We ran LAK on r2SCAN geometries on an O atom (bonded to 1 In and 2 Ga; 3.04 Å from the defect) (the higher in coupling of 2 such) at an O vacancy holding one H (charge -1; as H on metal; the missing O was bonded to 1 In and 2 Ga; nearest metals Ga at 1.4 Å, Ga at 1.6 Å, In at 2.4 Å, Ga at 2.8 Å and Ga at 3.4 Å) in amorphous In-Ga oxide (In:Ga = 1:5) (remark: such values missed their lab check; a learned potential made the glass; metals trap two of the electrons, and in HSE06 such forms are almost never as stable as charge +1) and found that its oxygen-17 quadrupolar coupling C_Q is 5.65 MHz.
We ran r2SCAN on an O atom (bonded to 1 In and 2 Ga; 3.70 Å from the defect) at interstitial H (charge -1; as a hydroxyl; nearest metals Ga at 2.3 Å, Ga at 2.4 Å, In at 2.7 Å, In at 2.8 Å and In at 3.0 Å) in a-In–Ga–Zn–O with cation ratio In:Ga:Zn = 2:3:1 (remark: such values missed their lab check; a learned potential made the glass; metals trap two of the electrons, and in HSE06 such forms are almost never as stable as charge +1; includes a lasting rearrangement of the glass) and found that its oxygen-17 quadrupolar coupling C_Q is 4.36 MHz and its electric-field-gradient (EFG) asymmetry η is 0.51.
We ran r2SCAN on an O atom (bonded to 3 Ga; to 3 Ga and 1 Zn without the defect; 2.78 Å from the defect) at an O vacancy holding two H (charge +2; as one H on metal and a hydroxyl; the missing O was bonded to 2 Ga and 1 Zn; nearest metals Zn at 1.7 Å, Ga at 1.8 Å, Ga at 3.1 Å, Ga at 3.3 Å and Ga at 3.3 Å) in amorphous gallium-zinc oxide (2:1 Ga:Zn) (remark: such values missed their lab check; a learned potential made the glass; includes a lasting rearrangement of the glass) and found that its oxygen-17 quadrupolar coupling C_Q is 5.35 MHz and its electric-field-gradient (EFG) asymmetry η is 0.22.
We ran r2SCAN with semicore states on an O atom (bonded to 3 Ga at 1.89 to 1.93 Å) in a-In–Ga–Zn–O with cation ratio In:Ga:Zn = 1:2:1 (melt-quench model no. 5, without defects) (remark: such values missed their lab check; a learned potential made the glass) and found that its oxygen-17 quadrupolar coupling C_Q is 4.65 MHz.
When an O atom (bonded to 2 In and 1 Ga at 1.85 to 2.49 Å) in a-In–Ga–Zn–O with cation ratio In:Ga:Zn = 4:1:1 (melt-quench model no. 7, without defects) is calculated with r2SCAN with semicore states (remark: such values missed their lab check; a learned potential made the glass), the oxygen-17 quadrupolar coupling C_Q is 4.18 MHz.
When an O atom (bonded to 3 In at 2.07 to 2.14 Å) in amorphous indium-gallium oxide (3:1 In:Ga) (melt-quench model no. 8, without defects) is calculated with LAK on r2SCAN geometries (remark: such values missed their lab check; a learned potential made the glass), the oxygen-17 quadrupolar coupling C_Q is 3.69 MHz.
We ran r2SCAN on an O atom (bonded to 1 In, 1 Ga and 2 Zn; 3.09 Å from the defect) at interstitial H (charge -1; as a hydroxyl; nearest metals Zn at 2.5 Å, Zn at 2.6 Å, In at 2.8 Å, Ga at 3.0 Å and In at 3.2 Å) in amorphous In-Ga-Zn oxide (In:Ga:Zn = 2:1:3) (remark: such values missed their lab check; a learned potential made the glass; it may ionize in a larger cell; metals trap two of the electrons, and in HSE06 such forms are almost never as stable as charge +1; includes a lasting rearrangement of the glass; the sign means little, as η is near 1) and found that its oxygen-17 quadrupolar coupling C_Q is -2.11 MHz and its electric-field-gradient (EFG) asymmetry η is 0.92.
We ran LAK on r2SCAN geometries on an O atom (bonded to 4 Zn; 2.65 Å from the defect) at interstitial H (charge +1; as a hydroxyl; nearest metals Zn at 2.4 Å, Zn at 2.5 Å, Zn at 2.5 Å, Zn at 2.6 Å and Zn at 2.8 Å) in amorphous gallium-zinc oxide (1:5 Ga:Zn) (remark: such values missed their lab check; a learned potential made the glass; includes a lasting rearrangement of the glass; the sign means little, as η is near 1) and found that its oxygen-17 quadrupolar coupling C_Q is -1.66 MHz.
We ran LAK on r2SCAN geometries on an O atom (bonded to 3 In and 1 Zn at 1.95 to 2.22 Å) in amorphous indium-zinc oxide (1:1 In:Zn) (melt-quench model no. 7, without defects) (remark: such values missed their lab check; a learned potential made the glass) and found that its oxygen-17 quadrupolar coupling C_Q is 2.82 MHz.
When an O atom (bonded to 1 In and 2 Ga; 2.76 Å from the defect) at an O vacancy (charge 0; the missing O was bonded to 1 In and 2 Ga; nearest metals Ga at 1.3 Å, In at 1.9 Å, Ga at 2.0 Å, Zn at 3.3 Å and Ga at 3.4 Å) in a-In–Ga–Zn–O with cation ratio In:Ga:Zn = 1:4:1 is calculated with HSE06 on r2SCAN geometries (remark: such values missed their lab check; a learned potential made the glass), the oxygen-17 quadrupolar coupling C_Q is 5.43 MHz.
When an O atom (bonded to 2 Ga and 1 Zn at 1.80 to 2.15 Å) in amorphous gallium-zinc oxide (5:1 Ga:Zn) (melt-quench model no. 7, without defects) is calculated with LAK on r2SCAN geometries (remark: such values missed their lab check; a learned potential made the glass), the oxygen-17 quadrupolar coupling C_Q is -4.44 MHz.
When an O atom (bonded to 1 Ga and 2 Zn; 2.84 Å from the defect) at an O vacancy holding one H (charge +1; as H on metal; the missing O was bonded to 1 Ga and 3 Zn; nearest metals Zn at 2.0 Å, Zn at 2.0 Å, Ga at 2.1 Å, Zn at 2.1 Å and Ga at 3.2 Å) in amorphous gallium-zinc oxide (1:1 Ga:Zn) is calculated with HSE06 on r2SCAN geometries (remark: such values missed their lab check; a learned potential made the glass), the oxygen-17 quadrupolar coupling C_Q is 4.51 MHz.
When an O atom (bonded to 1 Ga and 3 Zn; 2.74 Å from the defect) at an O vacancy with one H 3.8 Å away (charge -1; as H on metal; the missing O was bonded to 2 Ga and 1 Zn; the metals nearest to the vacant site are Zn at 1.7 Å, Ga at 1.8 Å, Zn at 2.1 Å, Zn at 2.4 Å and Zn at 2.8 Å) in amorphous gallium-zinc oxide (1:2 Ga:Zn) is calculated with r2SCAN (remark: such values missed their lab check; a learned potential made the glass; metals trap two of the electrons, and in HSE06 such forms are almost never as stable as charge +1; the sign means little, as η is near 1), the oxygen-17 quadrupolar coupling C_Q is 1.02 MHz and the electric-field-gradient (EFG) asymmetry η is 0.90.
When an O atom (bonded to 3 In and 1 Ga; 3.87 Å from the defect) at interstitial H (charge +1; as a hydroxyl; nearest metals In at 2.5 Å, In at 2.5 Å, In at 2.8 Å, In at 3.0 Å and In at 3.1 Å) in amorphous In-Ga oxide (In:Ga = 2:1) is calculated with HSE06 on r2SCAN geometries (remark: such values missed their lab check; a learned potential made the glass), the oxygen-17 quadrupolar coupling C_Q is 1.73 MHz.
We ran HSE06 on r2SCAN geometries on an O atom (bonded to 1 In and 2 Ga; 3.97 Å from the defect) at an O vacancy holding one H (charge +1; as H on metal; the missing O was bonded to 3 In and 1 Ga; nearest metals In at 2.0 Å, In at 2.1 Å, Ga at 2.4 Å, In at 2.6 Å and In at 3.8 Å) in amorphous indium-gallium oxide (1:1 In:Ga) (remark: such values missed their lab check; a learned potential made the glass) and found that its oxygen-17 quadrupolar coupling C_Q is 4.40 MHz.
We ran LAK on r2SCAN geometries on an O atom (bonded to 3 In; 2.64 Å from the defect) at an O vacancy (charge +2; the missing O was bonded to 2 In and 2 Zn; nearest metals In at 2.1 Å, Zn at 2.4 Å, In at 2.5 Å, Zn at 2.7 Å and Zn at 2.9 Å) in a-In–Ga–Zn–O with cation ratio In:Ga:Zn = 5:1:3 (remark: such values missed their lab check; a learned potential made the glass; includes a lasting rearrangement of the glass) and found that its oxygen-17 quadrupolar coupling C_Q is 4.30 MHz.
When an O atom (bonded to 1 In and 3 Zn; to 1 In and 2 Zn without the defect; 3.99 Å from the defect) at interstitial H (charge +1; as a hydroxyl; nearest metals Zn at 2.4 Å, Zn at 2.5 Å, Zn at 2.5 Å, Zn at 2.7 Å and In at 3.2 Å) in amorphous In-Ga-Zn oxide (In:Ga:Zn = 1:1:4) is calculated with HSE06 on r2SCAN geometries (remark: such values missed their lab check; a learned potential made the glass), the oxygen-17 quadrupolar coupling C_Q is 1.59 MHz.
When an O atom (bonded to 3 Ga; 3.82 Å from the defect) at interstitial H (charge +1; as a hydroxyl; nearest metals Ga at 2.4 Å, Ga at 2.5 Å, Ga at 2.7 Å, Ga at 3.0 Å and Ga at 3.5 Å) in amorphous Ga2O3 is calculated with r2SCAN (remark: such values missed their lab check; a learned potential made the glass; includes a lasting rearrangement of the glass), the oxygen-17 quadrupolar coupling C_Q is 3.50 MHz and the electric-field-gradient (EFG) asymmetry η is 0.44.
We ran r2SCAN on an O atom (bonded to 1 Ga and 2 Zn; 2.96 Å from the defect) at interstitial H (charge -1; as a hydroxyl; nearest metals Zn at 2.2 Å, Zn at 2.4 Å, Zn at 2.5 Å, In at 3.0 Å and In at 3.1 Å) in a-In–Ga–Zn–O with cation ratio In:Ga:Zn = 3:2:1 (remark: such values missed their lab check; a learned potential made the glass; the structure isn't a minimum in HSE06; it may ionize in a larger cell; metals trap two of the electrons, and in HSE06 such forms are almost never as stable as charge +1) and found that its oxygen-17 quadrupolar coupling C_Q is 4.44 MHz and its electric-field-gradient (EFG) asymmetry η is 0.88.
We ran HSE06 on r2SCAN geometries on an O atom (bonded to 1 In, 1 Ga and 1 Zn; 3.69 Å from the defect) at an O vacancy with one H 2.2 Å away (charge -1; as H on metal; the missing O was bonded to 2 In and 1 Zn; the metals nearest to the vacant site are Zn at 1.7 Å, In at 2.0 Å, In at 2.4 Å, Zn at 2.9 Å and Ga at 3.5 Å) in a-In–Ga–Zn–O with cation ratio In:Ga:Zn = 2:1:2 (remark: such values missed their lab check; a learned potential made the glass; metals trap two of the electrons, and in HSE06 such forms are almost never as stable as charge +1) and found that its oxygen-17 quadrupolar coupling C_Q is 5.02 MHz.
We ran r2SCAN on an O atom (bonded to 3 Ga; 3.23 Å from the defect) at interstitial H (charge +1; as a hydroxyl; nearest metals Ga at 2.6 Å, Ga at 2.6 Å, Ga at 2.7 Å, Ga at 3.1 Å and In at 3.3 Å) in amorphous indium-gallium oxide (1:2 In:Ga) (remark: such values missed their lab check; a learned potential made the glass; includes a lasting rearrangement of the glass) and found that its oxygen-17 quadrupolar coupling C_Q is 5.27 MHz and its electric-field-gradient (EFG) asymmetry η is 0.18.
We ran HSE06 on r2SCAN geometries on an O atom (of a hydroxyl; neighbours In at 2.15 Å (which has 6 O), In at 2.25 Å (6 O), In at 2.27 Å (6 O); H at 0.992 Å; 0.99 Å from the defect) at interstitial H (charge +1; as a hydroxyl; nearest metals In at 2.6 Å, In at 2.6 Å, In at 2.6 Å, In at 2.7 Å and In at 2.8 Å) in amorphous In2O3 (remark: such values missed their lab check; a learned potential made the glass) and found that its oxygen-17 quadrupolar coupling C_Q is -4.74 MHz and its electric-field-gradient (EFG) asymmetry η is 0.88.
When an O atom (bonded to 2 Ga and 1 Zn at 1.82 to 1.94 Å) in a-In–Ga–Zn–O with cation ratio In:Ga:Zn = 1:3:6 (melt-quench model no. 8, without defects) is calculated with r2SCAN with semicore states (remark: such values missed their lab check; a learned potential made the glass), the oxygen-17 quadrupolar coupling C_Q is 4.27 MHz.
When an O atom (bonded to 3 In and 1 Zn; to 2 In and 2 Zn without the defect; 2.19 Å from the defect) at an O vacancy (charge +2; the missing O was bonded to 2 In and 2 Zn; nearest metals Zn at 2.0 Å, In at 2.2 Å, Zn at 2.3 Å, In at 2.4 Å and In at 3.6 Å) in amorphous indium-zinc oxide (2:1 In:Zn) is calculated with LAK on r2SCAN geometries (remark: such values missed their lab check; a learned potential made the glass; includes a lasting rearrangement of the glass), the oxygen-17 quadrupolar coupling C_Q is -3.05 MHz.
We ran HSE06 on r2SCAN geometries on an O atom (bonded to 1 In, 1 Ga and 2 Zn; 2.79 Å from the defect) at an O vacancy with one H 2.1 Å away (charge -1; as H on metal; the missing O was bonded to 1 In, 1 Ga and 1 Zn; the metals nearest to the vacant site are Zn at 1.5 Å, Ga at 1.6 Å, In at 2.4 Å, Ga at 3.1 Å and Zn at 3.3 Å) in a-In–Ga–Zn–O with cation ratio In:Ga:Zn = 1:3:2 (remark: such values missed their lab check; a learned potential made the glass; the structure isn't a minimum in HSE06; metals trap two of the electrons, and in HSE06 such forms are almost never as stable as charge +1) and found that its oxygen-17 quadrupolar coupling C_Q is 1.57 MHz.
When an O atom (of a hydroxyl; neighbours Ga at 1.87 Å (which has 4 O), Zn at 1.94 Å (4 O); H at 1.002 Å; 1.0 Å from the defect) at interstitial H (charge -1; as a hydroxyl; nearest metals Ga at 2.3 Å, Zn at 2.4 Å, In at 3.0 Å, Ga at 3.1 Å and In at 3.1 Å) in a-In–Ga–Zn–O with cation ratio In:Ga:Zn = 1:1:2 is calculated with HSE06 on r2SCAN geometries (remark: such values missed their lab check; a learned potential made the glass; it may ionize in a larger cell; metals trap two of the electrons, and in HSE06 such forms are almost never as stable as charge +1), the oxygen-17 quadrupolar coupling C_Q is 7.30 MHz and the electric-field-gradient (EFG) asymmetry η is 0.32.
We ran r2SCAN with semicore states on an O atom (bonded to 4 In at 2.17 to 2.43 Å) in amorphous indium-zinc oxide (5:1 In:Zn) (melt-quench model no. 6, without defects) (remark: such values missed their lab check; a learned potential made the glass) and found that its oxygen-17 quadrupolar coupling C_Q is 2.79 MHz.
We ran r2SCAN with semicore states on an O atom (bonded to 2 In and 2 Zn at 1.90 to 2.27 Å) in amorphous indium-zinc oxide (1:2 In:Zn) (melt-quench model no. 7, without defects) (remark: such values missed their lab check; a learned potential made the glass) and found that its oxygen-17 quadrupolar coupling C_Q is 1.46 MHz.
We ran LAK on r2SCAN geometries on an O atom (bonded to 2 In, 1 Ga and 1 Zn; 3.07 Å from the defect) at an O vacancy with one H 2.1 Å away (charge -1; as H on metal; the missing O was bonded to 2 In, 1 Ga and 1 Zn; the metals nearest to the vacant site are In at 1.3 Å, In at 2.1 Å, Ga at 2.3 Å, Zn at 2.7 Å and Ga at 3.4 Å) in amorphous InGaZnO4 (cooled at 3 K/ps) (remark: such values missed their lab check; a learned potential made the glass; metals trap two of the electrons, and in HSE06 such forms are almost never as stable as charge +1) and found that its oxygen-17 quadrupolar coupling C_Q is -2.83 MHz.